{"compound": "otherwise clean Si(001)-2x1 strained in plane by −3.0%", "system": "reaction H* + H* → H2(g) (recombinative desorption) at neighbouring atoms of two dimers in one row (Si-H and Si-H), surface supercell of 2.22 nm²", "method": "r2SCAN+rVV10", "change in activation barrier due to zero-point energy [eV]": -0.11}
{"compound": "the gas-phase dissociative electron attachment e⁻ + SeH(NH2) → Se(NH2)⁻ + H", "method": "ωB97M-V//ωB97X-D3(BJ)", "remark": "not checked against measurements", "thermochemical threshold at 0 K [eV]": 1.46}
{"compound": "In-Zn-O in the amorphous phase (In:Zn at. ratio 1:1)", "system": "In atom (bonded to 5 O at 2.01 to 2.36 Å), sample 4, generated by quenching, no defect introduced", "method": "r2SCAN", "remark": "such values missed their lab check, which had only other elements; a learned potential made the glass", "quadrupole coupling constant C_Q of ¹¹⁵In [MHz]": -411, "electric field gradient asymmetry parameter": 0.67}
{"compound": "amorphous Si3N4 with 4.3 NH2 and 4.3 NH per nm²", "system": "reaction [CO2]H* + RuO4 → [CO2]ORuO2(OH)* at a full inhibitor layer of HCOOH (bound by HCOOH + NH2* → CHO2* + NH3; 4.3 per nm²), 1.16 nm² cell, gas at 10 Pa", "method": "transition-state theory on rev-vdW-DF2//r2SCAN+rVV10", "remark": "not checked against measurements; its edge-sharing tetrahedra may be unusually reactive; one patch of a glass that a learned potential made; the slab has a lower form; with estimated vibrations", "log10 of the net rate per site in s⁻¹ at 150 °C, for this reaction in the absence of competing ones": -3.7, "log10 of the net rate per site in s⁻¹ at 250 °C, for this reaction in the absence of competing ones": -3.1, "log10 of the net rate per site in s⁻¹ at 350 °C, for this reaction in the absence of competing ones": -2.6}
{"compound": "InGaZnO4 (amorphous)", "system": "O atom (neighbours Zn at 1.99 Å (which has 4 O), In at 2.01 Å (5 O), In at 2.18 Å (6 O); 3.32 Å from the defect) at an O vacancy (charge 0; the missing O was bonded to 1 In and 3 Zn; nearest metals Zn at 1.6 Å, In at 1.7 Å, Zn at 1.8 Å, Zn at 2.8 Å and Zn at 3.3 Å)", "method": "r2SCAN with half a core hole", "remark": "such values missed their lab check; a learned potential made the glass; includes a lasting rearrangement of the glass", "O K-edge absorption onset shift relative to the same atom without the defect [eV]": -0.66, "O K-edge absorption centroid shift relative to the same atom without the defect [eV]": 0.03}
{"compound": "amorphous Al2O3 with 7.2 OH per nm²", "system": "reaction [C5H7O2]* + Mo(NtBu)2(NMe2)2 → NMe2* + [C5H7O2]Mo(NtBu)2(NMe2) (Mo(NtBu)2(NMe2)2 = bis(tert-butylimido)bis(dimethylamido)molybdenum) at a full inhibitor layer of acetylacetone (enol) (bound by Hacac + OH* → C5H7O2* + H2O; 3.6 per nm²), 1.11 nm² cell, gas at 10 Pa", "method": "transition-state theory on ωB97M-V//r2SCAN+rVV10", "remark": "not checked against measurements; a lower path may exist; crowded by its periodic images; from a constrained structure, not a true saddle; one patch of a glass that a learned potential made; the slab has a lower form; with estimated vibrations", "base-10 logarithm of the unimolecular rate constant from the adsorbed state in s⁻¹ at 250 °C": -46.2}
{"compound": "otherwise H-terminated Ge(001)-2×1 with +1.5% in-plane strain", "system": "reaction Cl* + H* → HCl(g) (recombinative desorption; both atoms leave one Ge atom) with both atoms from the first of two neighbouring top atoms that aren't dimerised (GeH-Cl and GeH-H), surface supercell of 2.64 nm²", "method": "r2SCAN+rVV10", "remark": "not checked against measurements", "energy of reaction to the separated products [eV]": 1.53, "energy change of reaction up to the adsorbed products [eV]": 1.28, "desorption energy of the gas-phase product [eV]": 0.25}
{"compound": "H adsorbed on clean Cu(110), coverage 5.6 nm⁻²", "system": "reaction 1/2 H2(g) → H(surface), cell area 0.72 nm²", "method": "RPBE//r2SCAN+rVV10", "remark": "r2SCAN+rVV10 missed its lab check", "mean differential reaction energy over the range from zero to this coverage [eV]": -0.01, "mean reaction energy between 2.8 nm⁻² and this coverage [eV]": -0.04}